{"compound": "In-Ga-Zn oxide (amorphous, 5:1:6 metal atomic ratio)", "system": "O atom (bonded to 2 In, 1 Ga and 1 Zn at 1.87 to 2.26 Å), melt-quench model no. 2, without defects", "method": "HSE06 on r2SCAN geometries", "remark": "such values missed their lab check; a learned potential made the glass", "quadrupole coupling C_Q of ¹⁷O [MHz]": -2.21}
{"compound": "dehydrated amorphous SiO2 surface exposing strained silicon atoms and bearing 1.4 free OH groups per square nanometer", "system": "O atom (bonded to C, and to Si of the surface) of intact adsorbed benzaldehyde, adsorption density 0.69 nm⁻²", "method": "PBEsol ΔSCF on r2SCAN+rVV10 geometries", "remark": "its lab check passed, but had no case like this; one small patch, and a learned potential made the glass; the surface is metastable, as it has a lower form; at best metastable, as a reacted form is lower", "core-level O 1s binding energy (from the vacuum level of the adsorbate-free surface, calibrated to one measured line) [eV]": 539.36, "core-level O 1s binding-energy shift (relative to the substrate's own line) [eV]": 1.18}